Calculated properties

| Formula | Symmetry | System | Method | Remark | Result | experiment |
|---|---|---|---|---|---|---|
| In3SbTe2 | #71 | - | DFT (r2SCAN) | - | mean atomic volume 29.4 Å³/atom | - |
| Pd2SnS6 | P-3m1 | - | r2SCAN+rVV10 | - | modulus of elasticity in shear 23 GPa; E-modulus 58 GPa | - |
| AlZn2BiAg2Te2O12 | #142 | - | DFT (r2SCAN) | - | ρ 6.74 g/cc; energy above the convex hull of competing phases 54 meV per atom; E_coh 4.03 eV atom⁻¹ | - |
| Al2Ni2Ge2O9 | #165 | - | r2SCAN+U | - | bulk modulus K 238 GPa | - |
| wurtzite MgO | #186 | - | DFT (r2SCAN) | - | modulus of elasticity in shear 48 GPa; E-modulus 127 GPa | MgO (Fm-3m): shear modulus 132 GPa (298 K), Young's modulus 303.4 GPa (ceramic) |
| BaPtO3 | P63cm | - | hybrid DFT (HSE06) | - | computed E_gap 3.70 eV | - |
| HfSBr | #160 | (0001) surface | r2SCAN+rVV10 | - | surface energy 0.18 J/m² | - |
| AlH2SI3 | #4 | - | r2SCAN+rVV10 | - | mean atomic volume 29.7 Å³/atom | - |
| Tb2Rh5P2 | P4/mmm | - | DFT (r2SCAN) | - | intermediate-to-maximum principal plasma frequency ratio 1; solar absorptivity of a planar surface 41 %; light transmittance τv of a layer of thickness 200 nm under daylight illumination 0.00 %; plasmonic quality factor −ε1/ε2 at 555 nm 0.29; reflectance at 555 nm 60 %; polarization contrast in reflectance at 555 nm 4 points | - |
| Bi3LuO6 | #13 | (011) surface | DFT (r2SCAN) | perhaps lowered by a distortion | surface energy 0.54 J/m² | - |
| HfIr6InB | P4/mmm | - | DFT (r2SCAN) | - | modulus of elasticity in shear 138 GPa; E-modulus 356 GPa | - |
| Ga2Cd3As2Se2S | #8 | - | DFT (r2SCAN) | - | modulus of elasticity in shear 25 GPa; E-modulus 66 GPa | - |
| CdHfN2 | P3m1 | - | DFT (r2SCAN) | - | optical dielectric constant calculated with r2SCAN 8.19 | - |
| NiCoAs4 | #14 | double counting: fixed, bands: r2scan, kelvin: 600 | r2SCAN+DMFT at 600 K with a fixed double counting, paramagnetic, with an assumed rate for phonons | with mostly assumed scattering | electrical resistivity at 600 K from dynamical mean-field theory 66 μΩ·cm; thermoelectric power calculated within DMFT at 600 K -8 μV/K | - |
| Zn2CdAs2 | #137 | - | hybrid DFT (HSE06) | - | computed min. direct gap 0.81 eV | - |
| SnPb2In8 | #139 | - | DFT (r2SCAN) | - | computed E_gap 0.00 eV | - |